Simulation summary

BaIn$_{2}$Se$_{2}$S$_{2}$ (space group Cccm, No. 66); r2SCAN+rVV10; mean vibrational wavenumber of the Ba sublattice: 83 cm^-1; mean vibrational wavenumber of the In sublattice: 125 cm^-1; mean vibrational wavenumber of the Se sublattice: 137 cm^-1; mean vibrational wavenumber of the S sublattice: 224 cm^-1
BaNiN$_{3}$ (space group C2/m, No. 12); r²SCAN; mean vibrational wavenumber of the Ba sublattice: 95 cm^-1; mean vibrational wavenumber of the Ni sublattice: 246 cm^-1; mean vibrational wavenumber of the N sublattice: 537 cm^-1
Nb$_{4}$SiTe$_{4}$ (space group Pbam, No. 55); r2SCAN+rVV10; mean vibrational frequency: 182 cm^-1; first-moment Debye temperature: 349 K; largest gap in the phonon spectrum: 24 cm^-1; zero-point vibrational energy: 33.8 meV/atom; specific heat capacity at constant volume c$_{V}$ (T = 298 K): 0.228 J/g·K
ZnCoON (space group P4/nmm, No. 129); r²SCAN; mean vibrational wavenumber of the Zn sublattice: 170 cm^-1; mean vibrational wavenumber of the Co sublattice: 255 cm^-1; mean vibrational wavenumber of the O sublattice: 405 cm^-1; mean vibrational wavenumber of the N sublattice: 495 cm^-1
Ca$_{2}$Cr$_{2}$O$_{7}$ (space group C2/m, No. 12); r2SCAN+U; mean vibrational wavenumber of the Ca sublattice: 205 cm^-1; mean vibrational wavenumber of the Cr sublattice: 375 cm^-1; mean vibrational wavenumber of the O sublattice: 397 cm^-1
CsUO$_{3}$F (space group P2$_{1}$/m, No. 11); r²SCAN; mean vibrational wavenumber of the Cs sublattice: 64 cm^-1; mean vibrational wavenumber of the U sublattice: 146 cm^-1; mean vibrational wavenumber of the O sublattice: 400 cm^-1; mean vibrational wavenumber of the F sublattice: 203 cm^-1
Sn$_{5}$S$_{6}$ (space group C2/m, No. 12); r2SCAN+rVV10; mean vibrational wavenumber of the Sn sublattice: 90 cm^-1; mean vibrational wavenumber of the S sublattice: 161 cm^-1
BaNd2NiO5 (space group Immm); r2SCAN+U; mean vibrational wavenumber of the Ba sublattice: 82 cm^-1; mean vibrational wavenumber of the Nd sublattice: 154 cm^-1; mean vibrational wavenumber of the Ni sublattice: 215 cm^-1; mean vibrational wavenumber of the O sublattice: 356 cm^-1
BaMnGe (space group P4/nmm); r²SCAN; mean vibrational wavenumber of the Ba sublattice: 83 cm^-1; mean vibrational wavenumber of the Mn sublattice: 150 cm^-1; mean vibrational wavenumber of the Ge sublattice: 137 cm^-1
GdMoN$_{3}$ (space group C2/c, No. 15); r²SCAN; mean vibrational wavenumber of the Gd sublattice: 118 cm^-1; mean vibrational wavenumber of the Mo sublattice: 281 cm^-1; mean vibrational wavenumber of the N sublattice: 499 cm^-1
WMo$_{3}$Te$_{2}$S$_{6}$ (space group P-6m2, No. 187); r2SCAN+rVV10; mean vibrational frequency: 252 cm^-1; first-moment Debye temperature: 484 K; largest gap in the phonon spectrum: 13 cm^-1; zero-point vibrational energy: 46.9 meV/atom; specific heat capacity at constant volume c$_{V}$ (T = 298 K): 0.283 J/g·K
Ba$_{7}$Pd(BO$_{3}$)$_{6}$ (space group R-3, No. 148); r²SCAN; mean vibrational wavenumber of the Ba sublattice: 100 cm^-1; mean vibrational wavenumber of the Pd sublattice: 245 cm^-1; mean vibrational wavenumber of the B sublattice: 871 cm^-1; mean vibrational wavenumber of the O sublattice: 451 cm^-1
Ba$_{2}$CdBr$_{6}$ (space group P2$_{1}$/c, No. 14); r2SCAN+rVV10; mean vibrational wavenumber of the Ba sublattice: 79 cm^-1; mean vibrational wavenumber of the Cd sublattice: 97 cm^-1; mean vibrational wavenumber of the Br sublattice: 96 cm^-1
RbGaCr2O8 (space group C2/m); r²SCAN; mean vibrational wavenumber of the Rb sublattice: 73 cm^-1; mean vibrational wavenumber of the Ga sublattice: 217 cm^-1; mean vibrational wavenumber of the Cr sublattice: 456 cm^-1; mean vibrational wavenumber of the O sublattice: 449 cm^-1
Hg$_{3}$AsSe$_{4}$Br (space group P6$_{3}$mc, No. 186); r2SCAN+rVV10; mean vibrational wavenumber of the Hg sublattice: 61 cm^-1; mean vibrational wavenumber of the As sublattice: 167 cm^-1; mean vibrational wavenumber of the Se sublattice: 148 cm^-1; mean vibrational wavenumber of the Br sublattice: 75 cm^-1
YRhSi (space group Pnma); r²SCAN; mean vibrational wavenumber of the Y sublattice: 149 cm^-1; mean vibrational wavenumber of the Rh sublattice: 136 cm^-1; mean vibrational wavenumber of the Si sublattice: 283 cm^-1
Ba$_{3}$InRuIrO$_{9}$ (space group P6$_{3}$mc, No. 186); r²SCAN; mean vibrational frequency: 286 cm^-1; first-moment Debye temperature: 548 K; largest gap in the phonon spectrum: 50 cm^-1; zero-point vibrational energy: 53.1 meV/atom; specific heat capacity at constant volume c$_{V}$ (T = 298 K): 0.321 J/g·K
SrCaMgSbAs (space group Cmc2$_{1}$, No. 36); r2SCAN+rVV10; mean vibrational wavenumber of the Sr sublattice: 98 cm^-1; mean vibrational wavenumber of the Ca sublattice: 172 cm^-1; mean vibrational wavenumber of the Mg sublattice: 236 cm^-1; mean vibrational wavenumber of the Sb sublattice: 103 cm^-1; mean vibrational wavenumber of the As sublattice: 135 cm^-1
ZnPdPt$_{2}$O$_{6}$ (space group Cmmm, No. 65); r²SCAN; mean vibrational wavenumber of the Zn sublattice: 137 cm^-1; mean vibrational wavenumber of the Pd sublattice: 222 cm^-1; mean vibrational wavenumber of the Pt sublattice: 204 cm^-1; mean vibrational wavenumber of the O sublattice: 525 cm^-1
zincblende manganese(II) selenide (space group F-43m, No. 216); r²SCAN; mean vibrational wavenumber of the Mn sublattice: 160 cm^-1; mean vibrational wavenumber of the Se sublattice: 141 cm^-1
europium trichloride (EuCl$_{3}$) (space group P2$_{1}$/m, No. 11); r2SCAN+rVV10; mean vibrational wavenumber of the Eu sublattice: 93 cm^-1; mean vibrational wavenumber of the Cl sublattice: 170 cm^-1
europium diiodide (EuI$_{2}$) (space group Pnma, No. 62); r2SCAN+rVV10; mean vibrational wavenumber of the Eu sublattice: 76 cm^-1; mean vibrational wavenumber of the I sublattice: 75 cm^-1
ZnBeTe$_{2}$ (space group Pmc2$_{1}$, No. 26); r2SCAN+rVV10; mean vibrational wavenumber of the Zn sublattice: 147 cm^-1; mean vibrational wavenumber of the Be sublattice: 421 cm^-1; mean vibrational wavenumber of the Te sublattice: 118 cm^-1
BaMnF5 (space group P212121); r2SCAN+U; mean vibrational wavenumber of the Ba sublattice: 92 cm^-1; mean vibrational wavenumber of the Mn sublattice: 308 cm^-1; mean vibrational wavenumber of the F sublattice: 275 cm^-1